| formula | space group | theory | volume [Å³ per atom] |
|---|---|---|---|
| GeC | R3m | r2SCAN | 11.9 |
| ordered Mg0.25Cd0.25Hg0.5Te | Cm | r2SCAN | 35.0 |